YIrAl2 (space group Cmcm, no. 63), compare: mixture | PBEsol against the same mixture relaxed again | PBEsol energy relative to the mixture of competing phases 51 meV/atom
TaMo7Ge4Si12 (space group P4/mmm, no. 123), compare: mixture | PBEsol against the same mixture relaxed again | PBEsol energy relative to the mixture of competing phases 7 meV/atom
Al3O4(OH) (space group Cc, no. 9), compare: mixture | PBEsol against the same mixture relaxed again | PBEsol energy relative to the mixture of competing phases 33 meV/atom
CaTi2Nb4N10 (space group Cm, no. 8), compare: mixture | PBEsol against the same mixture relaxed again | PBEsol energy relative to the mixture of competing phases 87 meV/atom
Cs2PtGe2 (space group P-1), compare: mixture | PBEsol against the same mixture relaxed again | PBEsol energy relative to the mixture of competing phases 89 meV/atom
TiV2ZnC2 (space group P63/mmc), compare: mixture | PBEsol against the same mixture relaxed again | PBEsol energy relative to the mixture of competing phases 8 meV/atom
SrNi7Al8 (space group R3m, no. 160), compare: mixture | PBEsol against the same mixture relaxed again | PBEsol energy relative to the mixture of competing phases 47 meV/atom
ScCuSb (space group F-43m), compare: mixture | PBEsol against the same mixture relaxed again | PBEsol energy relative to the mixture of competing phases 122 meV/atom
Zr2O3 (space group P-4m2, no. 115), compare: mixture | PBEsol against the same mixture relaxed again | PBEsol energy relative to the mixture of competing phases -3 meV/atom
La2N3H3 (space group C2/m, no. 12), compare: mixture | PBEsol against the same mixture relaxed again | PBEsol energy relative to the mixture of competing phases -14 meV/atom
MnSiAs2O6 (space group P-1, no. 2), compare: mixture | PBEsol against the same mixture relaxed again | PBEsol energy relative to the mixture of competing phases 9 meV/atom
Pt5Ga3 (space group Cmmm, no. 65), compare: mixture | PBEsol against the same mixture | PBEsol energy relative to the mixture of competing phases 1 meV/atom
α-ThSi2-type LaSi2 (space group I4_1/amd, no. 141), compare: mixture | PBEsol against the same mixture relaxed again | PBEsol energy relative to the mixture of competing phases -26 meV/atom
ErRu3Si2 (space group Imma, no. 74), compare: mixture | PBEsol against the same mixture | PBEsol energy relative to the mixture of competing phases 87 meV/atom
CdI (space group P-3m1), compare: mixture | PBEsol against the same mixture relaxed again | PBEsol energy relative to the mixture of competing phases 55 meV/atom
PbCu15Zn8GaSn7S32 (space group P1, no. 1), compare: mixture | PBEsol against the same mixture relaxed again | PBEsol energy relative to the mixture of competing phases 27 meV/atom
FeSi-type OsSi (space group P213), compare: mixture | PBEsol against the same mixture relaxed again | PBEsol energy relative to the mixture of competing phases 9 meV/atom
Pb2MnO4 (space group P42/mbc), compare: mixture | PBEsol against the same mixture relaxed again | PBEsol energy relative to the mixture of competing phases 35 meV/atom
CoMn3MoN5 (space group P6_3mc, no. 186), compare: mixture | PBEsol against the same mixture relaxed again | PBEsol energy relative to the mixture of competing phases -6 meV/atom
Tb6Mg23 (space group Fm-3m, no. 225), compare: mixture | PBEsol against the same mixture | PBEsol energy relative to the mixture of competing phases 31 meV/atom
CaTaN2 (space group Fd-3m, no. 227), compare: mixture | PBEsol against the same mixture relaxed again | PBEsol energy relative to the mixture of competing phases -28 meV/atom
Cs2Ba25Ti2O28 (space group P4mm, no. 99), compare: mixture | PBEsol against the same mixture relaxed again | PBEsol energy relative to the mixture of competing phases 27 meV/atom
LaBiO (space group P4/nmm, no. 129), compare: mixture | PBEsol against the same mixture relaxed again | PBEsol energy relative to the mixture of competing phases 23 meV/atom
Y6Nb3C8 (space group P-31m), compare: mixture | PBEsol against the same mixture relaxed again | PBEsol energy relative to the mixture of competing phases 71 meV/atom
Y4Te4I (space group I4/m), compare: mixture | PBEsol against the same mixture relaxed again | PBEsol energy relative to the mixture of competing phases 39 meV/atom
V36Au12C25 (space group P31m), compare: mixture | PBEsol against the same mixture relaxed again | PBEsol energy relative to the mixture of competing phases -13 meV/atom